{"formula": "GeS2 in the amorphous state", "case": "reaction Ge-S + HF → Ge-F + H-S of one molecule with one Ge-S bond, attack at the Ge of one GeS3 unit, 2.14 Å bond picked for low final-state energy, leaving S shared by 2 Ge with a bridging angle of 100°", "xc": "r2SCAN+rVV10", "remark": "this method missed its lab check on reaction energies; a learned potential made the glass; the molecule splits at another bond first; the attacked bond doesn't fully break", "Δ_rE relative to the infinitely separated molecule and glass, negative if exoergic [eV]": -0.84}